First-principles data

r2SCAN+rVV10 predicts that a 2-atom Ti cluster on the bare TaC(100) surface (lowest-energy structure found, unreacted with the surface) (remark: this method missed its lab check) has an energy gain per atom on clustering of isolated adatoms (positive if clustering is favourable) of 0.44 eV, a dissociation energy for loss of one atom as an isolated adatom of 0.87 eV, a ΔE per atom relative to bulk metal of 0.87 eV and an average energy per atom needed to remove all atoms of the cluster from the surface to vacuum as free atoms of 4.00 eV.
ωB97M-V//ωB97X-D3(BJ) gives gaseous FeO2 (name: iron dioxide) (remark: a ground state's spin is unsure) a change in anion energy upon geometry optimization from the neutral structure of -0.30 eV.
r²SCAN gives polar o-HfO$_{2}$ with 18.8% of the cations replaced by Er and 4.69% of the O sites left vacant as compensation (σ = 0, single SQS configuration, Hf$_{26}$Er$_{6}$O$_{61}$) (remark: not checked against measurements; the polar phase is strongly distorted) a VRH bulk modulus of 208 GPa and a shear modulus (Voigt–Reuss–Hill average) of 90 GPa.
HSE06 ΔSCF on r2SCAN geometries gives a Zn atom (with a share of the trapped electrons; neighbours O at 1.92 and 1.95 Å; nearest metal In at 2.53 Å; 2.09 Å from the defect) at an O vacancy (charge 0; the missing O was bonded to 2 In and 1 Zn; nearest metals In at 1.8 Å, Zn at 2.1 Å, In at 2.5 Å, Ga at 3.1 Å and Ga at 3.6 Å) in amorphous InGaZnO4 of low density (5.24 g/cm³) (remark: not checked against measurements; a learned potential made the glass) a Zn 2p core-level binding energy shift relative to the Zn average in the defect-free film of 0.60 eV.
LAK on r2SCAN geometries predicts that an H on metal at an O vacancy holding one H (charge +1) in amorphous InGaZnO_x (In/Ga/Zn molar ratio 1/1/4) (remark: such values missed their lab check, which had only other elements; a learned potential made the glass; some sites include a lasting rearrangement of the glass) has a mean magnitude of the ²H quadrupolar coupling constant C_Q over 12 sites of 0.052 MHz, a lowest absolute value of C_Q(²H) across 12 sites of 0.036 MHz, a ²H C_Q magnitude (max. of 12 sites) of 0.099 MHz and a variability (1 SD) in the magnitude of the ²H QCC (C_Q) across 12 sites of 0.018 MHz.
optB88-vdW//r2SCAN+rVV10 gives the reaction O-H* + HfCp(NMe2)3 → O-Hf(C5H5)(NMe2)2* + HNMe2 (HfCp(NMe2)3 = (cyclopentadienyl)tris(dimethylamido)hafnium) at a full inhibitor layer of (dimethylamino)trimethylsilane (bound by SiMe3(NMe2) + H* → SiC3H9* + C2H7N; 2.5 per nm²) on a-HfO$_{2}$ (6.7 OH/nm²) (1.19 nm² supercell) (remark: not checked against measurements; a surface atom is drawn up, over an unknown barrier; one patch of a glass that a learned potential made; other bonds change too; the separated products may be too high) a ΔE$_{rxn}$ (separated reactants → separated products) of -0.17 eV.
ωB97X-D3(BJ) predicts that the reactant complex of the gas-phase protolysis ScBr3 + HCl → ScBr2Cl + HBr (singlet) has a d(H–Br) for the bond formed by the reaction of 2.76 Å and a Mayer bond order (MBO) of the H–Br bond created during the reaction of 0.03.
r²SCAN predicts that F$_{C}$–N$_{C}$ in 4H-silicon carbide (4H phase, 0 charge state, occupying two C sites, one coordinated by 4 Si at 1.89 Å and the other by 4 Si at 1.88–1.90 Å) has a Bader charge on a single C atom at 2.9 Å from the defect centre of -2.75 e, a Bader charge on a single Si atom at 2.9 Å from the defect centre of 2.81 e, a Bader charge on a single Si atom at 3.1 Å from the defect centre, the lower of 2 distinct values there of 2.72 e, a partial charge q from Bader analysis of one Si atom 3.1 Å away from the defect center, the higher in signed value of 2 types there of 2.83 e, a Bader charge on a single C atom at 3.2 Å from the defect centre of -2.67 e and a Bader charge on a single Si atom at 3.3 Å from the defect centre of 2.11 e.